Computed values

With HSE, we obtain for Va_Sr (q = 0) in MnO6Sr2W [P21/c] (40-atom cell, from the pure elements) (remark: not the ground state; doubtful: it includes the strain energy of another functional's geometry) a defect formation energy of 6.56 eV.

With GGA-PBEsol, we obtain for Ag3CuGa8V2Zr2 [Fmm2] an energy of formation of -0.16 eV per atom.

With SOGGA, we obtain for the AlZn (110) surface [P4/mmm] (9.9 Å film) a density of states within about 0.2 eV of the Fermi level of 0.381 states/eV per atom.

With rev-vdW-DF2, we obtain for AlBr12In3 [C2] a volume of 30.4 Å³ per atom.